First-principles data

Task: estimate the r2SCAN result for an O atom (bonded to 2 Ga and 1 Zn; 2.64 Å from the defect) at interstitial H (charge +1; as a hydroxyl; nearest metals In at 2.4 Å, Ga at 2.5 Å, Ga at 2.6 Å, Ga at 2.8 Å and Ga at 3.0 Å) in amorphous phase of In-Ga-Zn-O with 1:4:1 cation stoichiometry (remark: such values missed their lab check; a learned potential made the glass).
Answer: C_Q(¹⁷O) 5.14 MHz and EFG asymmetry parameter η 0.58

Task: estimate the HSE06 result for B on Si's site next to F on C's site in 4H-SiC (P63mc) (in its lowest form at each charge) (remark: it may have changed its form; not checked against measurements).
Answer: E_form(ε_biax = +2%) − E_form(ε_biax = 0), (001) plane, q = +2, EF = EV 156 meV